Simulation summary

We ran r2SCAN meta-GGA on LiCuGe [P4/nmm] and found that its formation energy is -0.1 eV per atom. We ran r2SCAN+rVV10 on LiGdBr [P-3m1] and found that its formation energy is -0.9 eV per atom. When BaZn2O3 [Cmc21] is calculated with r2SCAN meta-GGA, the formation energy is -2.0 eV per atom. When Ag2NiF4 [Pbam] is calculated with r2SCAN meta-GGA, the formation energy is -1.6 eV per atom. We ran r2SCAN meta-GGA on CuGePSe [R3m] and found that its formation energy is -0.2 eV per atom. We ran r2SCAN meta-GGA on Zr4Ir [P-421c] and found that its formation energy is -0.3 eV per atom. When IrSn2 [Fm-3m] is calculated with r2SCAN meta-GGA, the formation energy is -0.3 eV per atom. When Ca2Zn7Al [P-4m2] is calculated with DFT (PBEsol), the formation energy is -0.2 eV per atom. We ran r2SCAN meta-GGA on Mn6Co5Ga [Cmmm] and found that its formation energy is -0.2 eV per atom. When TiV2 [P6/mmm] is calculated with r2SCAN meta-GGA, the formation energy is 0.1 eV per atom. We ran r2SCAN meta-GGA on Ti2Sn3O10 [Cmm2] and found that its formation energy is -2.4 eV per atom. When ferroelectric caesium dihydrogen arsenate is calculated with r2SCAN+rVV10, the formation energy is -1.5 eV per atom. When FeCoBe2 [P4/mmm] is calculated with r2SCAN meta-GGA, the formation energy is -0.2 eV per atom. When wurtzite-derived magnesium germanium nitride is calculated with HSE06 hybrid DFT, the formation energy is -0.6 eV per atom. When Li4TiO4 [Cmcm] is calculated with r2SCAN meta-GGA, the formation energy is -2.6 eV per atom. When Fe2VAl [Fm-3m] is calculated with r2SCAN meta-GGA, the formation energy is -0.3 eV per atom. When ZrMnSi2 [Pbam] is calculated with r2SCAN meta-GGA, the formation energy is -0.6 eV per atom. We ran HSE06 hybrid DFT on CsCd4As3 [P4/mmm] and found that its formation energy is -0.3 eV per atom. When CdInPS [R3m] is calculated with r2SCAN meta-GGA, the formation energy is -0.6 eV per atom. When Fe2MnGa [I4/mmm] is calculated with r2SCAN meta-GGA, the formation energy is -0.1 eV per atom. When LaNi5P3 [Cmcm] is calculated with r2SCAN meta-GGA, the formation energy is -0.9 eV per atom. We ran r2SCAN+rVV10 on Sr3TlN [P63/mmc] and found that its formation energy is -0.6 eV per atom. When Sc9Ga3O2 [P-3m1] is calculated with r2SCAN meta-GGA, the formation energy is -1.3 eV per atom. We ran r2SCAN meta-GGA on BaMg2(PO4)2 [R-3] and found that its formation energy is -3.0 eV per atom. We ran r2SCAN meta-GGA on Fe12As5 [R32] and found that its formation energy is 0.0 eV per atom. We ran r2SCAN meta-GGA on Li3BO3 [P21/c] and found that its formation energy is -2.4 eV per atom. We ran r2SCAN+rVV10 on AsSeI [P21/c] and found that its formation energy is -0.2 eV per atom. When Ba2CoO4 [Pnma] is calculated with r2SCAN+U, the formation energy is -2.3 eV per atom. When LiVF5·H2O [C2] is calculated with r2SCAN+U, the formation energy is -2.5 eV per atom. We ran r2SCAN+rVV10 on ScAsSe [P4/nmm] and found that its formation energy is -1.4 eV per atom. We ran r2SCAN meta-GGA on wolframite InTaO4 [P2/c] and found that its formation energy is -2.6 eV per atom. When δ-Ni2Al3 is calculated with r2SCAN meta-GGA, the formation energy is -0.6 eV per atom. In the lab, it shows a formation enthalpy of -67.5 kcal/mol (298 K).